{"formula": "gas-phase reaction Ru(EtCp)Me(CO)2 → RuMe(CO)2 + EtCp", "xc": "a collision-limit estimate on ωB97M(2)//PBE0-D3(BJ)", "remark": "not checked against measurements; far from the other functionals", "log10 of an upper bound on the high-pressure rate constant in s⁻¹ (200 °C)": -29.8, "log10 of an upper bound on the high-pressure rate constant in s⁻¹ (300 °C)": -20.8, "log10 of an upper bound on the high-pressure rate constant in s⁻¹ (400 °C)": -14.5}